Computed values

Compound, Space group, Method, Mean Bader charge (Tb) [e], Mean Bader charge (Ni) [e], Mean Bader charge (Si) [e]
TbNi4Si, Cmmm, r2SCAN, 1.59, -0.42, 0.07